Q: What does HSE06 give for a sheet of Bi2SeTe2 (two layers, parallel, Te over Bi)?
A: The calculated band gap is 0.96 eV.

Q: What does HSE06 give for Sc₂TaNbO₈ in No. 65 (2 + 2 superlattice)?
A: The calculated band gap is 3.69 eV.

Q: What does PBE0@PBE give for a two-dimensional crystal of Ge₂Sb₂S₅ (two layers, turned 180°, S over S)?
A: The calculated band gap is 1.46 eV.

Task: estimate the LDA result for a two-dimensional crystal of TiSeTe.
Answer: calculated band gap 0.00 eV